2×1 reconstructed Si0.5Ge0.5(100) surface, each dimer atom bearing one H, with O added at a density of 0.8 per square nanometre, recoil ejection of SiO from the surface, 10.31 eV outward normal kick, whole SiO moiety with shared ligands, anchored by 3 Si-Ge and 1 O-Si bonds, Si 2.83 Å below the highest atom, 1.22 nm² cell, 0 K, 1 trajectory / r2SCAN molecular dynamics / Δz(SiO, t = 8.09 fs): 0.53 Å / Δz(SiO, t = 16.82 fs): 1.03 Å / Δz(SiO, t = 27.3 fs): 1.52 Å / Δz(SiO, t = 40.8 fs): 2.04 Å / Δz(SiO, t = 54.3 fs): 2.51 Å / Δz(SiO, t = 70.8 fs): 3.03 Å